Calculated properties

Calculations on Ag2F11La (Ibam, no. 72) with DFT (r2SCAN) yield a F 2p PDOS per atom integrated over occupied states of 5.4 and an occupied F 2p band centre relative to the VBM of -2.84 eV.
With DFT (r2SCAN), we obtain for Y2NiPt (Pmn21) a main component V_zz of the EFG tensor at Ni of 2.94 ×10²¹ V/m², an asymmetry parameter η of the Ni EFG tensor of 0.97, a magnitude of the Ni quadrupole coupling constant of 11.5 MHz and a highest NQR transition frequency for Ni of 6.59 MHz.
With DFT (r2SCAN), we obtain for O51Y2Zr24 (Pmm2, no. 25) an E_above_hull of 55 meV/atom, an atomization energy per atom of 7.46 eV/atom and a theoretical density of 5.96 g/cm³.
With DFT (r2SCAN), we obtain for AgBa2Mg2 (C2/c, no. 15) an intraband plasma frequency of 2.16 eV, a √⟨v_F²⟩ of 2.61 ×10⁵ m/s, a resistivity–mean free path product (ρλ) of 30.8 ×10⁻¹⁶ Ω m², a lowest free-carrier plasma energy of 1.81 eV, a highest plasma frequency ω_p in any direction of 2.64 eV and a ρλ product along the best axis of 22.8 ×10⁻¹⁶ Ω m².
Calculations on CuEuO2 (R-3m, no. 166) with r2SCAN+U yield a J_s of 1.07 T and a spin polarization of the density of states at the Fermi level of 100 %.
With DFT (r2SCAN), we obtain for Ag2Mg4Pt (R-3m, no. 166) a hyperbolic bandwidth of 0.00 eV and an absorptive part ε_2 of the interband dielectric function averaged from 800 to 2500 nm of 36.
With DFT (r2SCAN), we obtain for AsCrTe (Pca21, no. 29) a mean atoms-in-molecules (AIM) charge on Cr of 1.02 e, a mean atoms-in-molecules (AIM) charge on As of -0.59 e and a mean atoms-in-molecules (AIM) charge on Te of -0.43 e.
With DFT (r2SCAN), we obtain for FeRhTi2 (Fm-3m, no. 225) a ΔH_f of -0.53 eV/atom.
Calculations on CsLiPuSe3 (Cmcm, no. 63) with r2SCAN+rVV10 yield a largest magnetic moment from the spin density integrated over an atomic sphere of 4.19 Bohr magnetons and an energy change from the most favourable altermagnetic order to the most favourable competing order of -12 meV per magnetic atom.
Calculations on O7Pu2Ti2 (C2/m, no. 12) with DFT (r2SCAN) yield an unsigned on-site spin magnetic moment (Pu, w/ SOC) of 4.17 Bohr magnetons.
With r2SCAN+rVV10, we obtain for MgGaAlTe4 (I-4) a Te 5p PDOS per atom integrated over occupied states of 4.5 and an occupied Te 5p band centre relative to the VBM of -1.93 eV.
With DFT (r2SCAN), we obtain for AsHfSb (P4/nmm, no. 129) a ΔH_f of -0.64 eV/atom.
With DFT (r2SCAN), we obtain for B3Fe7 (P63mc, no. 186) a main component V_zz of the EFG tensor at B of -0.58 ×10²¹ V/m², an asymmetry parameter η of the B EFG tensor of 0.22, a magnitude of the B quadrupole coupling constant of 0.566 MHz and a highest NQR transition frequency for B of 0.285 MHz.
Calculations on ordered Hf0.75Zr0.25Se2 (R-3m, no. 166) with r2SCAN+rVV10 yield an average Bader volume of Hf of 13.0 Å3, an average Bader volume of Zr of 13.2 Å3 and an average Bader volume of Se of 32.4 Å3.
With DFT (r2SCAN), we obtain for Ga8Yb3 (Immm, no. 71) an atomic volume of 20.2 Å^3/atom.
With DFT (r2SCAN), we obtain for CoNi2Ir (P2/m) an interband contribution to ε_2 at 0.5 eV of 94, an interband contribution to ε_2 at 0.75 eV of 64, an interband contribution to ε_2 at 1 eV of 56, an interband contribution to ε_2 at 1.25 eV of 45, an interband contribution to ε_2 at 1.5 eV of 36 and an interband contribution to ε_2 at 2 eV of 27.
With DFT (r2SCAN), we obtain for Co2In2PdSc5 (P4/mbm, no. 127) a N_3d(E_F) of Sc in states/(eV·Sc atom) of 0.61, a N_3d(E_F) of Co in states/(eV·Co atom) of 0.41, a N_4d(E_F) of Pd in states/(eV·Pd atom) of 0.077, a N_5s(E_F) of In in states/(eV·In atom) of 0.040 and a N_5p(E_F) of In in states/(eV·In atom) of 0.26.
With DFT (r2SCAN), we obtain for C2Gd2Re (Pnma, no. 62) a net magnetic moment μ of 0.00 Bohr magnetons per atom.
With r2SCAN shifted to the HSE06 gap, we obtain for AlCsH6Mg (Imma, no. 74) an a-axis refractive index at 589 nm of 1.92, a RI at 589 nm (along b) of 1.90 and a refractive index along the c axis at 589 nm of 1.91.
Calculations on CClGd2 (R-3m, no. 166) with DFT (r2SCAN) yield an interband contribution to ε_2 at 3 eV of 6.6 and an interband contribution to ε_2 at 5 eV of 5.6.
With DFT (r2SCAN), we obtain for Cu6NiPd (P4/mmm, no. 123) an interband contribution to ε_2 at 3 eV of 9.2 and an interband contribution to ε_2 at 5 eV of 6.0.
With r2SCAN+U, we obtain for Cu2F8KSn (P-1, no. 2) an atomic volume of 14.9 Å^3/atom.
Calculations on Pd2Rh2Ru (P-3m1, no. 164) with DFT (r2SCAN) (remark: metallic, and in good metals electrons carry most of the heat) yield a K/μ of 2.48, a v_l of 5.52 km/s, a sound velocity v_T (shear mode) of 2.83 km/s, a v_m of 3.17 km/s, a Debye temperature of 390 K and a lower limit of lattice thermal conductivity of 1.1 W/m-K.
Calculations on BaMo2O8Rb2 (R-3m, no. 166) with r2SCAN shifted to the HSE06 gap yield a real part of the refractive index at 589 nm with the electric field perpendicular to c of 1.87 and a refractive index along the c axis at 589 nm of 1.86.